At the r2SCAN level, PdRh5 [P4/mmm] shows an elastic stiffness constant C11 of 462 GPa, an elastic stiffness constant C12 of 135 GPa, an elastic stiffness constant C13 of 197 GPa, an elastic stiffness constant C33 of 382 GPa, an elastic stiffness constant C44 of 158 GPa and an elastic stiffness constant C66 of 106 GPa. According to r2SCAN+U+rVV10, TiTlRb2I6 [P-1] has a magnetic moment per atom of 0.00 μB per atom. According to r2SCAN with spin–orbit coupling, Sr3(Se2O5)(SeO3)Cl2 [Pnma] has a SOC-induced valence-band spin splitting of 0.00 meV, a valence-band spin-splitting coefficient α of 0.00 eV Å, a spin splitting ΔCB of 0.00 meV and a conduction-band spin-splitting coefficient α of 0.00 eV Å. According to r2SCAN, SrIrPt [Imma] has a ρλ product along the least favorable axis of 22.2 ×10⁻¹⁶ Ω m² and a transport spin polarization Pt of -1 %. At the r2SCAN+rVV10 level, Ca2CdSb2 [Pnma] shows a K of 34.1 GPa. At the r2SCAN level, Ga2TaHf2 [P4/mbm] shows a calculated VBM–CBM gap of 0.00 eV. According to r2SCAN+U shifted to the HSE06 gap, WKRb2F6 [Fm-3m] has a 589 nm absorption coefficient due to k-conserving transitions of 0.00 per μm and an ideal solar cell efficiency for a 0.5 μm thick absorber with direct absorption only of 0.1 %. According to r2SCAN shifted to the HSE06 gap, CsAl3Se8O21 [P-62c] has a static refractive index n(0) of 1.80, an ε_inf of 3.23, an index of refraction at 589 nm of 1.83, an optical birefringence (λ → ∞) of 0.025, a birefringence Δn at 589 nm of 0.026 and a reciprocal dispersive power of 38. At the r2SCAN level, AlZnPt2Ba [I-4m2] shows an absorption cross section per particle volume (C_abs/V) for a small sphere immersed in water, 400 to 700 nm of 23 μm²/μm³ and an absorption cross section per particle volume (C_abs/V) for a small sphere immersed in water, 700 to 1350 nm of 5.4 μm²/μm³. At the r2SCAN level, CaCuIn5 [P4/mmm] shows a closest Cu–In contact distance of 2.78 Å, a dNN(In–In) of 3.00 Å and a closest Ca–In contact distance of 3.26 Å. According to r2SCAN+U, MoSr2Li3O6 [C2/m] has a mean Mo spin magnetic moment including the spin polarization it induces of 1 Bohr magnetons. According to r2SCAN+U shifted to the HSE06 gap, VInNa2F8 [Cmmm] has a n (E ∥ a, λ = 589 nm) of 1.48, a refractive index along the b axis at 589 nm of 1.41 and a real part of the refractive index for E ∥ c at 589 nm of 1.46. At the r2SCAN+U level, Co2Ra2CsF9 [R3m] shows an average volume per atom of 15.9 Å³ per atom. At the r2SCAN level, Ti2Pd2Au2InAl [P-4m2] shows a zz component of the Pd electric-field-gradient tensor in its principal axis system of 2.82 ×10²¹ V/m², a (Vxx − Vyy)/Vzz at the Pd site of 0.87, a magnitude of CQ(Pd) of 44.9 MHz, a max. NQR freq. (Pd) of 12.1 MHz, a zz component of the In electric-field-gradient tensor in its principal axis system of 3.48 ×10²¹ V/m² and a (Vxx − Vyy)/Vzz at the In site of 0.00. At the r2SCAN+U level, Pu2Cs3Br9 [P-3m1] shows a Cs 5p electron count per atom (filled states) of 6.0, a Cs 5p-band center vs. VBM (occupied states) of -7.59 eV, a Pu 6d electron count per atom (filled states) of 2.0, a Pu 5f electron count per atom (filled states) of 5.3, a Pu 5f-band center vs. VBM (occupied states) of -0.55 eV and a Br 4p electron count per atom (filled states) of 5.4. At the r2SCAN level, NiCu2Au8 [C2/m] shows an average volume per atom of 15.9 Å³ per atom.